formula	symmetry	theory	workfunction [eV]
orthorhombic ordered Hf0.25Ti0.75N(201) surface	Cmmm, No. 65	r²SCAN	2.51
monoclinic Rh5Si4(50-2) surface	P21/m, No. 11	r²SCAN	4.75